First-principles data

Task: estimate the vdW-DF2 result for Pt6HfGe4 [#187].
Answer: atomic volume 19 Å^3/atom

Q: What does DD-r²SCANH give for Zr2SOH2Br2 [#6] (+2.4% shear strain between [100] and [010])?
A: The computed Eg (direct) is 3.926 eV and the median energy of optical excitations is 7.204 eV.

Task: estimate the hybrid DFT (HSE06) result for AgCdSbS4 [#82].
Answer: computed Eg (direct) 2.445 eV and hole effective mass mh* harmonically averaged over directions 0.959 m_0

Q: What does hybrid DFT (HSE06) give for LuAu2 [#191] (+3.6% uniaxial strain along [0001], other dimensions held)?
A: The lowest optical-branch frequency at the BZ center (negative for an imaginary mode) is 43.05 cm⁻¹.

Q: What does hybrid DFT (HSE06) give for ordered Al0.625Ga0.375As [#25]?
A: The computed Eg (direct) is 1.933 eV.

Task: estimate the DFT (LDA) result for Pt5InGe [#123].
Answer: electronic DOS in a window of about ±0.2 eV centered on the Fermi energy 0.466 states/eV per atom, arithmetic mean of the Voigt and Reuss shear moduli 74.70 GPa, isotropic Young's modulus in the Voigt–Reuss–Hill (VRH) scheme 202.8 GPa, C11 308.9 GPa, C12 214.6 GPa and C13 193.1 GPa

Q: What does HSE06+D3(BJ) give for Bi2SSe2 [R3m]?
A: The computed band gap is 0.9 eV.

Q: What does DFT (PBEsol) give for GeSb2Te4 [#166]?
A: The atomic volume is 29 Å^3/atom.

Task: estimate the PET-OMat-S (machine-learned potential) result for B2 CuTi.
Answer: polycrystalline longitudinal sound velocity 5.206 km/s, polycrystalline shear wave velocity 2.406 km/s and Debye temperature from elastic wave velocities 330.6 K
When Cu0.5Ti0.5 (alloy, amorphous) is measured, the Debye temperature is 326 K (calorimetric, melt-spun ribbon, from low-temperature T^3 term, pulse calorimetry).

Q: What does TM give for La2Ir4GePb3 [P-4m2]?
A: The computed band gap is 0.0 eV.

Task: estimate the MEAM (force field) result for Fe3CoNi8 [#65] (+1% biaxial strain in the (001) plane).
Answer: atomic volume 11 Å^3/atom

Q: What does DFT (r2SCAN) give for TiPt5P [#123]?
A: The a-axis lattice constant is 3.936 angstrom, the lattice constant c is 6.881 angstrom, the ρ is 16.42 g/cm^3, the average nearest-neighbor distance is 2.547 angstrom, the shortest center-to-vertex distance in the Ti coordination polyhedron is 2.783 angstrom and the maximum first-shell bond length around titanium is 2.789 angstrom.

Task: estimate the mBEEF result for ScFeC2 [P4/nmm].
Answer: electronic DOS in a window of about ±0.2 eV centered on the Fermi energy 0.382 states/eV per atom, DOS spin polarization near EF -26.17 % and maximum atom-resolved spin moment 1.831 μB

Task: estimate the PET-OMat-S (machine-learned potential) result for Rb3Ag3As2 [R-3m] (remark: without LO-TO splitting).
Answer: top zone-centre optical mode 218 cm⁻¹

Task: estimate the DFT (PBEsol) result for CsPbInBr5Cl [P1] (at 1.5 GPa).
Answer: computed Eg (direct) 2.532 eV

Q: What does SOGGA11 give for InGa2AlP4 [#111]?
A: The bulk modulus is 80 GPa.